{"compound": "monoclinic hafnium dioxide", "system": "Te-on-O substitution, on the O site with 4 Hf neighbours at a mean 2.20 Å, net spin 0 μB at charge +4 and 1 μB at charge +3", "method": "HISS", "remark": "it has rearranged away from the named sites; one charge is never the lowest (negative U); an unsure charge correction; the host also self-traps holes; such barriers missed their lab check, and real ones can be far lower", "classical hole capture barrier at charge +3 from the configuration coordinate diagram [eV]": 0.57, "E_b (Marcus), hole capture, q = +3 [eV]": 0.54}